Calculated properties

r²SCAN gives La4MgBi2 (I-42d) a largest atomic magnetic moment of 0.12 μ_B, a magnetisation μ0M of 0.00 T, an absolute DOS spin polarization at EF of 0.00 % and an energy advantage of parallel spin alignment over the best alternative arrangement of -6 meV per magnetic atom.